Computed values

| Crystal | Symmetry | System | Theory | Remark | Surface energy [J/m²] |
|---|---|---|---|---|---|
| PV | I4_1md | (100)-oriented surface, 14.1 Å film | r²SCAN+rVV10 | - | 3.21 |
| AlMoSb | I4mm | (100)-oriented surface, 3.4 Å film | PBEsol | - | 1.82 |
| AsNiSc2 | Amm2 | (010)-oriented surface, 3.7 Å film | MACE-MPA-0 (machine-learned potential) | - | 1.27 |
| MoPd7 | I4/mmm | (100)-oriented surface, 9.7 Å film | HSE06 | doubtful: it includes the strain energy of another functional's geometry | 1.76 |
| As2La | P2_1/c | (010)-oriented surface, 6.8 Å film | rev-vdW-DF2 | doubtful: it includes the strain energy of another functional's geometry | 0.80 |
| CaAg2GeSi | I4mm | (100) surface, 6.4 Å film | r2SCAN | - | 1.07 |
| Ge2LaRh | Cmcm | (001)-oriented surface, 4.3 Å film | r²SCAN+D3(BJ)-ATM | - | 1.33 |
| Co5Ir | Cm | (010)-oriented surface, 3.8 Å film | PBEsol | - | 3.02 |